chalcopyrite CdSnAs2
functional: DFT-PBEsol
remark: doubtful: the k-points may have missed a band edge, or a crossing of bands
theoretical gap between the highest occupied and lowest unoccupied levels: 0.016 eV

ordered Pd5AuSb0.5As0.5 [I4/mmm, No. 139]
functional: rMS-RPBEl
remark: doubtful: it includes the strain energy of another functional's geometry
energy of mixing ΔE_mix (reference states: Pd5AuAs and Pd5AuSb, both in space group P4/mmm): 8.915 meV per atom

Sr5Ge2Si [I4/mcm, No. 140], neutral V_Ge, 32-site supercell, all Δμ = 0 relative to the elemental phases
functional: DFT-HSE06
remark: doubtful: it includes the strain energy of another functional's geometry
E_form: 1.86 eV

InAl2BAs4 [R3m, No. 160], neutral As_Al (site 2 of 2), supercell of 32 atoms
functional: DFT-HSE06
theoretical gap between the highest occupied and lowest unoccupied levels: 0.000 eV

MnBi2S4 [C2/m], neutral Bi vacancy (6-fold site), 28-atom cell
functional: DFT-r2SCAN
remark: not the ground state
M_tot per cell: 17 μ_B
maximum spin magnetic moment on a single atom: 4.414 μ_B

SrCaGeS4 [Fdd2, No. 43]
functional: DFT-PBEsol
CBM effective mass: 0.62 m_0

Sc-Ni-Al compound ScNi2Al3 [P6_3/mmc, No. 194]
functional: DFT (LDA)
density of states within about 0.4 eV of the Fermi energy: 0.437 states/eV per atom

In2Ga2S3Te [P3m1]
functional: DSH
theoretical largest E_g near the Fermi energy: 1.495 eV
theoretical gap between the highest occupied and lowest unoccupied levels: 1.495 eV

ordered In0.75Ga0.25Te0.5Se0.5, 2D form
functional: vdW-DF-cx
remark: doubtful: it includes the strain energy of another functional's geometry
heat of formation: -0.29 eV atom⁻¹

ordered In0.75Ga0.25P0.5As0.5 [P-4m2, No. 115], neutral Ga_As (site 3 of 3), 32-site supercell, all Δμ = 0 relative to the elemental phases
functional: DFT-PBEsol
E_form: 1.75 eV

vanadium nitride VN [I4_1md, No. 109]
functional: DFT-r2SCAN
theoretical gap between the highest occupied and lowest unoccupied levels: 0.098 eV

Ru-Pt-Ga compound Ru2PtGa3 [Cmmm, No. 65], (100) face, 8.4 Å thick
functional: DFT-r2SCAN
surface energy σ: 1.79 J/m^2

gold indium antimonide AuIn4Sb [R-3m, No. 166], (11-20) face, 6.9 Å thick
functional: r2SCAN+SOC
work function φ: 4.10 eV

Sr2CaBN3(110) surface [P4/mmm, No. 123], 10.4 Å thick
functional: r2SCAN+SOC
VBM depth below vacuum: 2.69 eV

Ag-Ga compound Ag5Ga4 [I4/mmm, No. 139], (110) face, 7.0 Å thick
functional: DFT-r2SCAN
work function φ: 4.43 eV

ordered InGa0.5Al0.5O3 [P1, No. 1], neutral V_In (4-fold site), supercell of 30 atoms
functional: DFT-r2SCAN
theoretical largest E_g near the Fermi energy: 0.610 eV
theoretical gap between the highest occupied and lowest unoccupied levels: 0.607 eV

CaPuO4 [R-3m], (11-20) surface, 7.7 Å film
functional: PBEsol+U
remark: doubtful: it includes the strain energy of another functional's geometry
surface energy σ: 0.77 J/m^2

rubidium lithium chromium iodide Rb2LiCrI6, (10-10)-oriented film, ≈14-Å-thick layer with the outermost I substituted by Br, indices in the ordered crystal's lattice basis
functional: HSE03
theoretical E_g: 1.88 eV

Hf4GaAsN2(11-20) surface [P-6m2, No. 187], 8.2 Å thick
functional: DFT-r2SCAN
work function φ: 3.47 eV

Cu2ZnSiSe2Te2 [Fmm2], neutral Se vacancy, 32-atom cell, from the pure elements
functional: PET-OMAD-S (machine-learned potential)
E_form: 2.46 eV

LaCoGeN(100) surface [P4/nmm, No. 129], 3.8 Å thick
functional: PBEsol+SOC
work function φ: 3.18 eV

ordered AgInS0.5Te1.5 [C2, No. 5], As_S, 1-in-4 replacement
functional: WC
remark: doubtful: it includes the strain energy of another functional's geometry
ΔE_sub: 1.37 eV

Au-Ag-Ga compound Au2Ag7Ga2 [C2/m, No. 12], (010) face, 8.0 Å thick
functional: DFT-r2SCAN
work function φ: 4.34 eV

ErMnO3 [Pnma], (001) surface, 5.2 Å film
functional: TASK
VBM depth below vacuum: 5.40 eV